Computed values

When TiHfCa$_3$O$_7$ (space group I4mm) (pressurized to 8 GPa) is calculated with HSE06 hybrid DFT, the calculated energy band gap is 3.36 eV.